Computed values

Within CCSD(T)//ωB97X-D3(BJ), Cl⁺ fragment ion production via e⁻ + AgCl(NH₃) → Ag(NH₃) + Cl⁺ + 2e⁻ in the gas phase (remark: not checked against measurements) is found to have a reaction threshold energy from thermochemistry at 0 K of 17.10 eV.
Within PBE0-D3(BJ)//ωB97X-D3(BJ), the gas-phase dissociative ionization e⁻ + BMe2 → BMe + CH3⁺ + 2 e⁻ (remark: not checked against measurements) is found to have a reaction threshold energy from thermochemistry at 0 K of 13.44 eV.
the gas-phase electron-impact dissociative ionization e + Mo(CO)₃(NH₃) → Mo(CO)₃⁺ + NH₃ + 2e was studied in r2SCAN-D4//ωB97X-D3(BJ) (remark: not checked against measurements), where its reaction threshold energy from thermochemistry at 0 K equals 9.49 eV.
Within PBE0-D3(BJ)//ωB97X-D3(BJ), the gas-phase dissociative electron attachment e⁻ + n-C3F7OCF=CF2 → CF3CF2CFOCFCF2 + F⁻ (parent molecule: perfluoro(propyl vinyl ether)) (remark: not checked against measurements) is found to have a reaction threshold energy from thermochemistry at 0 K of 1.75 eV.
the gas-phase ion-pair formation e⁻ + MgCp(NCO) → MgCp⁺ + NCO⁻ + e⁻ was studied in r2SCAN-D4//ωB97X-D3(BJ) (remark: not checked against measurements), where its reaction threshold energy from thermochemistry at 0 K equals 7.97 eV.
Within CCSD(T)//ωB97X-D3(BJ), the gas-phase dissociative ionization e⁻ + InCl(OiPr) → In(OiPr)⁺ + Cl + 2 e⁻ (remark: not checked against measurements) is found to have a reaction threshold energy from thermochemistry at 0 K of 10.29 eV.
Within PBE0-D3(BJ)//ωB97X-D3(BJ), the gas-phase dissociative ionization e⁻ + Mo(EtCp)(CO)2(NO) → Mo(CO)2(NO)⁺ + EtCp + 2 e⁻ (remark: not checked against measurements) is found to have a reaction threshold energy from thermochemistry at 0 K of 11.73 eV.
Within B2GP-PLYP-D3(BJ)//ωB97X-D3(BJ), the gas-phase dissociative ionization e⁻ + YH(NHMe)2 → Y(NHMe)2⁺ + H + 2 e⁻ (remark: not checked against measurements) is found to have a reaction threshold energy from thermochemistry at 0 K of 8.23 eV.
Within PBE0-D3(BJ)//ωB97X-D3(BJ), the gas-phase dissociative electron attachment e⁻ + GeMe3Et → GeMe2Et + CH3⁻ (remark: not checked against measurements) is found to have a reaction threshold energy from thermochemistry at 0 K of 3.41 eV.
the gas-phase dissociative ionization e⁻ + GeCl2(NMe2)2 → GeCl2(NMe2)⁺ + NMe2 + 2 e⁻ was studied in ωB97M-V//ωB97X-D3(BJ) (remark: not checked against measurements), where its reaction threshold energy from thermochemistry at 0 K equals 10.37 eV.
Within PBE0-D3(BJ)//ωB97X-D3(BJ), the loss of S⁻ from WSCl on gas-phase electron attachment to leave neutral WCl (remark: not checked against measurements) is found to have a reaction threshold energy from thermochemistry at 0 K of 3.40 eV.
the electron-impact fragmentation of TiF₂ gas into the cation TiF⁺ and the atomic anion F⁻ was studied in CCSD(T)//ωB97X-D3(BJ) (remark: not checked against measurements), where its reaction threshold energy from thermochemistry at 0 K equals 10.16 eV.
the gas-phase dissociative electron attachment e⁻ + Si(GeH3)F3 → Si(GeH3)F2 + F⁻ was studied in PBE0-D3(BJ)//ωB97X-D3(BJ) (remark: not checked against measurements), where its reaction threshold energy from thermochemistry at 0 K equals 3.32 eV.
the gas-phase dissociative electron attachment e⁻ + MoCpBr → MoBr + Cp⁻ was studied in CCSD(T)//ωB97X-D3(BJ) (remark: not checked against measurements), where its reaction threshold energy from thermochemistry at 0 K equals 2.18 eV.
the gas-phase dissociative electron attachment e⁻ + Si(CH2Ph)Cl3 → SiCl3 + CH2Ph⁻ was studied in ωB97M-V//ωB97X-D3(BJ) (remark: not checked against measurements), where its reaction threshold energy from thermochemistry at 0 K equals 2.68 eV.
Within r2SCAN-D4//ωB97X-D3(BJ), the gas-phase dissociative ionization e⁻ + ZrCp(NH2) → Zr(NH2)⁺ + Cp + 2 e⁻ (remark: not checked against measurements) is found to have a reaction threshold energy from thermochemistry at 0 K of 10.44 eV.
Within ωB97M-V//ωB97X-D3(BJ), the gas-phase ion-pair formation e⁻ + SiH2(OiPr) → SiH(OiPr)⁺ + H⁻ + e⁻ (remark: not checked against measurements) is found to have a reaction threshold energy from thermochemistry at 0 K of 9.61 eV.
the gas-phase dissociative electron attachment e⁻ + SbH2(tBu) → SbH(tBu)⁻ + H was studied in CCSD(T)//ωB97X-D3(BJ) (remark: not checked against measurements), where its reaction threshold energy from thermochemistry at 0 K equals 1.53 eV.
the gas-phase dissociative electron attachment e⁻ + ZrMeF → ZrF⁻ + CH3 was studied in r2SCAN-D4//ωB97X-D3(BJ) (remark: not checked against measurements; a ground state's spin is unsure), where its reaction threshold energy from thermochemistry at 0 K equals 2.12 eV.
Within B2GP-PLYP-D3(BJ)//ωB97X-D3(BJ), the loss of Cl⁻ from MnCl(CO)₅ on gas-phase electron attachment to leave neutral Mn(CO)₅ (remark: not checked against measurements) is found to have a reaction threshold energy from thermochemistry at 0 K of -1.03 eV.
Within CCSD(T)//ωB97X-D3(BJ), the gas-phase electron-impact dissociative ionization e + CoCl₂(C₂H₄) → CoCl₂⁺ + C₂H₄ + 2e (remark: not checked against measurements) is found to have a reaction threshold energy from thermochemistry at 0 K of 11.19 eV.
Within r2SCAN-D4//ωB97X-D3(BJ), the gas-phase DEA channel (AlBr₃)2 + e⁻ → AlBr₃⁻ + AlBr₃ (remark: not checked against measurements) is found to have a reaction threshold energy from thermochemistry at 0 K of -0.45 eV.
the gas-phase dissociative electron attachment e⁻ + PCl2(OSiMe3) → PCl(OSiMe3)⁻ + Cl was studied in B2GP-PLYP-D3(BJ)//ωB97X-D3(BJ) (remark: not checked against measurements), where its reaction threshold energy from thermochemistry at 0 K equals 2.52 eV.
the gas-phase dissociative electron attachment e⁻ + TiCp(OMe) → Ti(OMe) + Cp⁻ was studied in r2SCAN-D4//ωB97X-D3(BJ) (remark: not checked against measurements; a ground state's spin is unsure), where its reaction threshold energy from thermochemistry at 0 K equals 2.77 eV.